Calculated properties

- clean Au(111), Cl atom (in Cl3Ti; bonded to Ti; one of 3 alike) of the adsorbed product of the step TiCl4 → TiCl3* + Cl*, adsorbate coverage of 0.86 per nm²: r2SCAN ΔSCF on r2SCAN+rVV10 geometries (remark: not checked against measurements; the real surface's full reconstruction is left out; the product may have lower forms) Cl 2p3/2 binding energy shift relative to Cl bonded to Ti in gas-phase TiCl4 (work function of the adsorbate-free surface added) -2.64 eV, Cl 2p3/2 BE shift, initial-state part (adsorbate-free surface WF added, reference: Cl bonded to Ti in gas-phase TiCl4) -0.30 eV, Cl 2p3/2 BE shift due to final-state effects, referenced to Cl bound to Ti in TiCl4 vapor (WF of the adsorbate-free surface added to the BE) -2.34 eV
- amorphous SiO2 with 4.1 Si-CH3 groups/nm², Cl atom (bonded to Ta; Cl-Ta 2.31 Å; one of 4 alike) of intact adsorbed TaCl5, adsorbate coverage of 0.69 per nm²: HSE06 ΔSCF on r2SCAN+rVV10 geometries (remark: not checked against measurements; one small patch, and a learned potential made the glass) Cl 2p3/2 core-electron binding-energy shift relative to molecular TaCl5 in the gas phase, Cl bound to Ta, mean over 5 atoms -1.84 eV
- bare amorphous InGaZnO4, Cl atom (bonded to Ta; Cl-Ta 2.32 Å) of intact adsorbed TaCl5, coverage 0.86 per nm²: r2SCAN ΔSCF on r2SCAN+rVV10 geometries (remark: not checked against measurements; one small patch, and a learned potential made the glass; partly dissociated, with a bond stretched by over 18%; a bond of the surface opens) Cl 2p3/2 core-electron binding-energy shift relative to molecular TaCl5 in the gas phase, Cl bound to Ta, mean over 5 atoms -1.45 eV, initial-state contribution to the Cl 2p3/2 core-level shift relative to Cl bonded to Ta in gaseous TaCl5, a mean over 5 such atoms -0.57 eV, core-hole screening (final-state) term of the Cl 2p3/2 shift relative to Cl bonded to Ta in gaseous TaCl5, a 5-atom average -0.88 eV
- hydroxyl-covered hexagonal La2O3(0001) bearing 10.0 OH groups per square nanometer, Cl atom (in AlClHO; bonded to Al; accepting an H bond from O) of the adsorbed product of the step O-AlMeCl* + H2O → O-AlCl(OH)* + CH4 (earlier: AlMe2Cl monomer binds at O-H and loses Me as CH4), adsorbate coverage of 0.83 per nm²: PBEsol ΔSCF on r2SCAN+rVV10 geometries (remark: not checked against measurements; one of several forms of this termination; the surface is metastable, as it has a lower form; the product may have lower forms; a little less sure, as it converged slowly) ΔEB(Cl 2p3/2) relative to gaseous Me2AlCl, Cl bonded to Al -2.39 eV
- clean Rh(111), Cl atom (in Cl4Ta; bonded to Ta) of the adsorbed product of the step TaCl5 → TaCl4* + Cl*, adsorbate coverage of 1.01 per nm²: RPBE ΔSCF on r2SCAN+rVV10 geometries (remark: not checked against measurements; the product may have lower forms) ΔEB(Cl 2p3/2) + Φ(adsorbate-free surface), relative to the average over 5 Cl bonded to Ta in gaseous TaCl5 -2.48 eV
- O-covered Mo(110) (0.50 ML, threefold sites, 2×1), Cl atom (bonded to Hf, and to 2 Mo of the surface) of intact adsorbed HfCp2Cl2, adsorbate coverage of 0.89 per nm²: r2SCAN ΔSCF on r2SCAN+rVV10 geometries (remark: not checked against measurements) core-level Cl 2p3/2 binding-energy shift (relative to Cl bonded to Hf in gaseous HfCp2Cl2, after adding the adsorbate-free surface's work function) -0.13 eV, initial-state part of the Cl 2p3/2 shift (relative to Cl bonded to Hf in gaseous HfCp2Cl2, after adding the adsorbate-free surface's work function) 2.23 eV, final-state (screening) part of the Cl 2p3/2 shift (relative to Cl bonded to Hf in gaseous HfCp2Cl2, after adding the adsorbate-free surface's work function) -2.36 eV
- hydroxylated wz-ZnO(0001) (5.6 μ-OH nm⁻²), Cl atom (bonded to Si; accepting an H bond from O) of intact adsorbed SiH2Cl2, adsorbate coverage of 0.92 per nm²: PBEsol ΔSCF on r2SCAN+rVV10 geometries (remark: not checked against measurements; the slab has an unscreened polarization field; at best metastable, as a reacted form is lower; a bond of the surface opens) ΔBE(Cl 2p3/2) vs. Cl bonded to Si in SiH2Cl2(g) -4.89 eV
- clean W(110), Cl atom (bonded to 3 W of the surface; one of 3 alike) of reacted NbCl5 (split into Cl2Nb (on W) and 3 × Cl (on W)), adsorbate coverage of 0.88 per nm²: PBEsol ΔSCF on r2SCAN+rVV10 geometries (remark: not checked against measurements; other products may be lower) ΔEB(Cl 2p3/2) + Φ(adsorbate-free surface), relative to the average over 5 Cl bonded to Nb in gaseous NbCl5 -1.38 eV
- Ir(111), with a quarter layer of O in fcc hollows (2×2), Cl atom (bonded to W; Cl-W 2.30 Å) of intact adsorbed WOCl4, coverage 0.98 per nm²: RPBE ΔSCF on r2SCAN+rVV10 geometries (remark: not checked against measurements; partly dissociated, with a bond stretched by over 18%; at best metastable, as a reacted form is lower; a bond of the surface opens) Cl 2p3/2 binding energy shift relative to Cl bonded to W in gas-phase WOCl4 (work function of the adsorbate-free surface added) -2.68 eV
- non-passivated (11-20) surface of 4H-SiC, Cl atom (in Cl3Si; bonded to Si, and to Si of the surface) of reacted SiCl4 (split into Cl3Si (on C and Si) and Cl (on Si)), adsorbate coverage of 0.93 per nm²: HSE06 ΔSCF on r2SCAN+rVV10 geometries (remark: not checked against measurements; other products may be lower) ΔBE(Cl 2p3/2) vs. Cl bonded to Si in SiCl4(g) -0.64 eV
- clean monoclinic ZrO2(-111) slab, Cl atom (bonded to Si, and to Zr of the surface; Cl-Si 2.20 Å, Cl-surface Zr 2.71 Å) of intact adsorbed SiHCl3, adsorbate coverage of 0.75 per nm²: PBEsol ΔSCF on r2SCAN+rVV10 geometries (remark: not checked against measurements; at best metastable, as a reacted form is lower) ΔBE(Cl 2p3/2) vs. Cl bonded to Si in SiHCl3(g) -2.07 eV
- clean C54-TiSi2(001), Cl atom (in Cl4Ta; bonded to Ta, and to Ti of the surface; Cl-Ta 2.53 Å, Cl-surface Ti 2.90 Å) of reacted TaCl5 (split into Cl4Ta (on Si and Ti) and Cl (on Ti)), adsorbate coverage of 0.64 per nm²: RPBE ΔSCF on r2SCAN+rVV10 geometries (remark: not checked against measurements; the thin slab distorts; the surface is metastable, as it has a lower form; other products may be lower) ΔEB(Cl 2p3/2) + Φ(adsorbate-free surface), relative to the average over 5 Cl bonded to Ta in gaseous TaCl5 -3.37 eV